Computed values

a collision-limit estimate on ωB97M(2)//PBE0-D3(BJ) run on the gas-phase reaction Cu(nacnac)(OH2) → Cu(nacnac) + H2O, nacnac: N,N'-dimethyl-2,4-pentanediiminato (remark: not checked against measurements) finished: log10 of an upper bound on the high-pressure rate constant in s⁻¹ (200 °C) = 12.8
a collision-limit estimate on ωB97M(2)//PBE0-D3(BJ) run on the gas-phase reaction Ba(iPr-amd)2 → Ba(iPr-amd) + iPr-amd, iPr-amd: N,N'-diisopropylacetamidinato (remark: not checked against measurements) finished: log10 of an upper bound on the high-pressure rate constant in s⁻¹ (200 °C) = -20.9, log10 of an upper bound on the high-pressure rate constant in s⁻¹ (300 °C) = -13.4, log10 of an upper bound on the high-pressure rate constant in s⁻¹ (400 °C) = -8.1
a collision-limit estimate on r2SCAN-D4//PBE0-D3(BJ) run on the gas-phase reaction Fe(dmae)3 → Fe(dmae)2 + dmae, dmae: 2-dimethylaminoethoxo (remark: not checked against measurements; a ground state's spin is unsure) finished: log10 of an upper bound on the high-pressure rate constant in s⁻¹ (200 °C) = -8.2, log10 of an upper bound on the high-pressure rate constant in s⁻¹ (300 °C) = -3.1, log10 of an upper bound on the high-pressure rate constant in s⁻¹ (400 °C) = 0.5
a collision-limit estimate on ωB97M-V//PBE0-D3(BJ) run on the gas-phase reaction AlMe2Cl(PH3) → AlMe2Cl + PH3 (remark: not checked against measurements) finished: log10 of an upper bound on the high-pressure rate constant in s⁻¹ (200 °C) = 12.3, log10 of an upper bound on the high-pressure rate constant in s⁻¹ (300 °C) = 13.1
a collision-limit estimate on PBE0-D3(BJ) run on the gas-phase reaction MgCl(SMe) → MgCl + SMe (remark: not checked against measurements) finished: log10 of an upper bound on the high-pressure rate constant in s⁻¹ (200 °C) = -15.3, log10 of an upper bound on the high-pressure rate constant in s⁻¹ (300 °C) = -9.6, log10 of an upper bound on the high-pressure rate constant in s⁻¹ (400 °C) = -5.6
a collision-limit estimate on r2SCAN-D4//PBE0-D3(BJ) run on gas-phase reaction Mo(NtBu)2(NEtMe)2 → Mo(NtBu)2(NEtMe) + NEtMe (remark: not checked against measurements) finished: log10 of an upper bound on the high-pressure rate constant in s⁻¹ (200 °C) = -11.6, log10 of an upper bound on the high-pressure rate constant in s⁻¹ (300 °C) = -5.8, log10 of an upper bound on the high-pressure rate constant in s⁻¹ (400 °C) = -1.8
a collision-limit estimate on ωB97M-V//PBE0-D3(BJ) run on gas-phase reaction NbF4(OEt) → NbF4 + OEt (remark: not checked against measurements) finished: log10 of an upper bound on the high-pressure rate constant in s⁻¹ (200 °C) = -21.8, log10 of an upper bound on the high-pressure rate constant in s⁻¹ (300 °C) = -14.6, log10 of an upper bound on the high-pressure rate constant in s⁻¹ (400 °C) = -9.5
a collision-limit estimate on CCSD(T)//PBE0-D3(BJ) run on gas-phase reaction GeMe3(NSi2H6) → GeMe3 + NSi2H6, NSi2H6: disilylamido (remark: not checked against measurements) finished: log10 of an upper bound on the high-pressure rate constant in s⁻¹ (200 °C) = -26.1, log10 of an upper bound on the high-pressure rate constant in s⁻¹ (300 °C) = -18.2, log10 of an upper bound on the high-pressure rate constant in s⁻¹ (400 °C) = -12.6
a collision-limit estimate on ωB97M-V//PBE0-D3(BJ) run on gas-phase reaction Mo(NtBu)2I2 → Mo(NtBu)2I + I (remark: not checked against measurements) finished: log10 of an upper bound on the high-pressure rate constant in s⁻¹ (200 °C) = -11.8, log10 of an upper bound on the high-pressure rate constant in s⁻¹ (300 °C) = -6.6, log10 of an upper bound on the high-pressure rate constant in s⁻¹ (400 °C) = -3.0
a collision-limit estimate on ωB97M-V//PBE0-D3(BJ) run on gas-phase reaction [WF5]2 → 2 WF5 (remark: not checked against measurements; a ground state's spin is unsure) finished: log10 of an upper bound on the high-pressure rate constant in s⁻¹ (200 °C) = 4.2, log10 of an upper bound on the high-pressure rate constant in s⁻¹ (300 °C) = 7.0, log10 of an upper bound on the high-pressure rate constant in s⁻¹ (400 °C) = 8.9
a collision-limit estimate on ωB97M(2)//PBE0-D3(BJ) run on gas-phase reaction SiCl2(AsH3) → SiCl2 + AsH3 (remark: not checked against measurements; at the collision or kT/h limit) finished: log10 of an upper bound on the high-pressure rate constant in s⁻¹ (200 °C) = 13.0
a collision-limit estimate on r2SCAN-D4//PBE0-D3(BJ) run on the gas-phase reaction TeCl → Te + Cl (remark: not checked against measurements; spin-orbit coupling is treated only roughly) finished: log10 of an upper bound on the high-pressure rate constant in s⁻¹ (200 °C) = -14.8, log10 of an upper bound on the high-pressure rate constant in s⁻¹ (300 °C) = -9.7, log10 of an upper bound on the high-pressure rate constant in s⁻¹ (400 °C) = -6.0
a collision-limit estimate on ωB97M-V//PBE0-D3(BJ) run on gas-phase reaction InF(OH)2 → In(OH)2 + F (remark: not checked against measurements) finished: log10 of an upper bound on the high-pressure rate constant in s⁻¹ (200 °C) = -32.5, log10 of an upper bound on the high-pressure rate constant in s⁻¹ (300 °C) = -23.8, log10 of an upper bound on the high-pressure rate constant in s⁻¹ (400 °C) = -17.8
a collision-limit estimate on CCSD(T)//PBE0-D3(BJ) run on gas-phase reaction Hf(OH) → Hf + OH (remark: not checked against measurements; spin-orbit coupling is treated only roughly) finished: log10 of an upper bound on the high-pressure rate constant in s⁻¹ (200 °C) = -44.2, log10 of an upper bound on the high-pressure rate constant in s⁻¹ (300 °C) = -33.8, log10 of an upper bound on the high-pressure rate constant in s⁻¹ (400 °C) = -26.5
a collision-limit estimate on ωB97M(2)//PBE0-D3(BJ) run on gas-phase reaction SiF3(OPh) → SiF3 + OPh (remark: not checked against measurements) finished: log10 of an upper bound on the high-pressure rate constant in s⁻¹ (200 °C) = -29.9, log10 of an upper bound on the high-pressure rate constant in s⁻¹ (300 °C) = -21.3, log10 of an upper bound on the high-pressure rate constant in s⁻¹ (400 °C) = -15.2
a collision-limit estimate on PBE0-D3(BJ) run on the gas-phase reaction [Sc(NCO)3]2 → 2 Sc(NCO)3 (remark: not checked against measurements) finished: log10 of an upper bound on the high-pressure rate constant in s⁻¹ (200 °C) = -4.5, log10 of an upper bound on the high-pressure rate constant in s⁻¹ (300 °C) = -0.3, log10 of an upper bound on the high-pressure rate constant in s⁻¹ (400 °C) = 2.6
a collision-limit estimate on PBE0-D3(BJ) run on gas-phase reaction BH2(OEt) → BH2 + OEt (remark: not checked against measurements) finished: log10 of an upper bound on the high-pressure rate constant in s⁻¹ (200 °C) = -43.4, log10 of an upper bound on the high-pressure rate constant in s⁻¹ (300 °C) = -32.5, log10 of an upper bound on the high-pressure rate constant in s⁻¹ (400 °C) = -24.8
a collision-limit estimate on CCSD(T)//PBE0-D3(BJ) run on gas-phase reaction LaCp3(C2H4) → LaCp3 + C2H4 (remark: not checked against measurements) finished: log10 of an upper bound on the high-pressure rate constant in s⁻¹ (200 °C) = 12.8
a collision-limit estimate on ωB97M(2)//PBE0-D3(BJ) run on gas-phase reaction MnCp(CO)2(PH3) → MnCp(CO)2 + PH3 (remark: not checked against measurements; far from the other functionals; a ground state's spin is unsure) finished: log10 of an upper bound on the high-pressure rate constant in s⁻¹ (200 °C) = -10.3, log10 of an upper bound on the high-pressure rate constant in s⁻¹ (300 °C) = -5.2, log10 of an upper bound on the high-pressure rate constant in s⁻¹ (400 °C) = -1.6
a collision-limit estimate on PBE0-D3(BJ) run on gas-phase reaction Ru(thd)2(CO)2 → Ru(thd)(CO)2 + thd, thd: 2,2,6,6-tetramethyl-3,5-heptanedionato (remark: not checked against measurements) finished: log10 of an upper bound on the high-pressure rate constant in s⁻¹ (200 °C) = -12.0, log10 of an upper bound on the high-pressure rate constant in s⁻¹ (300 °C) = -5.9, log10 of an upper bound on the high-pressure rate constant in s⁻¹ (400 °C) = -1.7
a collision-limit estimate on ωB97M-V//PBE0-D3(BJ) run on the gas-phase reaction Cu(hfac)2 → Cu(hfac) + hfac, hfac: hexafluoroacetylacetonato (remark: not checked against measurements) finished: log10 of an upper bound on the high-pressure rate constant in s⁻¹ (200 °C) = -12.3, log10 of an upper bound on the high-pressure rate constant in s⁻¹ (300 °C) = -6.3, log10 of an upper bound on the high-pressure rate constant in s⁻¹ (400 °C) = -2.2
a collision-limit estimate on CCSD(T)//PBE0-D3(BJ) run on the gas-phase reaction Pt(acnac)2 → Pt(acnac) + acnac, acnac: 4-methylamino-3-penten-2-onato (remark: not checked against measurements) finished: log10 of an upper bound on the high-pressure rate constant in s⁻¹ (200 °C) = -31.1, log10 of an upper bound on the high-pressure rate constant in s⁻¹ (300 °C) = -21.8, log10 of an upper bound on the high-pressure rate constant in s⁻¹ (400 °C) = -15.2
a collision-limit estimate on PBE0-D3(BJ) run on the gas-phase reaction Cu(nacnac)(PH3) → Cu(nacnac) + PH3, nacnac: N,N'-dimethyl-2,4-pentanediiminato (remark: not checked against measurements) finished: log10 of an upper bound on the high-pressure rate constant in s⁻¹ (200 °C) = 4.4, log10 of an upper bound on the high-pressure rate constant in s⁻¹ (300 °C) = 6.6, log10 of an upper bound on the high-pressure rate constant in s⁻¹ (400 °C) = 8.1
a collision-limit estimate on ωB97M(2)//PBE0-D3(BJ) run on gas-phase reaction MgCl(NiPr2) → MgCl + NiPr2 (remark: not checked against measurements) finished: log10 of an upper bound on the high-pressure rate constant in s⁻¹ (200 °C) = -13.8, log10 of an upper bound on the high-pressure rate constant in s⁻¹ (300 °C) = -8.1, log10 of an upper bound on the high-pressure rate constant in s⁻¹ (400 °C) = -4.2